1. monoclinic K<sub>2</sub>LiInMo<sub>3</sub>O<sub>12</sub> in P2<sub>1</sub>: DFT (r2SCAN) electron eff. mass (24° off the (100) normal) 1.7 m0, electron effective mass m<sub>e</sub>* along the b direction 2.6 m0, electron mass 4° off the [10−1] direction 3.0 m0
2. In2HfF6 in P-3m1: r2SCAN+rVV10 effective mass of electrons in the (001) plane 0.50 m0, electron effective mass along c 1.4 m0
3. VOF3 in P212121: r2SCAN+rVV10 m<sub>e</sub>* along a 14 m0, electron effective mass m<sub>e</sub>* along the b direction 25 m0, electron effective mass along c 31 m0
4. monoclinic C<sub>13</sub>H<sub>12</sub>N<sub>2</sub>O<sub>4</sub> in P2<sub>1</sub>: r2SCAN+rVV10 m<sub>e</sub>* along a 1.9 m0, electron effective mass m<sub>e</sub>* along the b direction 20 m0